Computed values

1. CF2C(O)CC(CF3)O on Al-terminated θ-CuAl2(001): rev-vdW-DF2 shortest bond from adsorbate O to surface Al 1.80 Å, shortest bond from adsorbate C to surface Al 2.00 Å, longest O-C bond length within the adsorbate 1.52 Å, longest C-C bond length within the adsorbate 1.52 Å, longest C-F bond length within the adsorbate 1.38 Å
2. OH adsorbed on amorphous Al2O3 with 7.2 OH per nm², non-dissociative adsorption, θ = 0.90 nm⁻²: r²SCAN+rVV10 (remark: one small patch, and a learned potential made the glass; the surface is metastable, as it has a lower form; at best metastable, as a reacted form is lower in r2SCAN+rVV10) shortest bond from adsorbate O to surface Al 1.88 Å, largest change in O-H bond length on adsorption -0.005 Å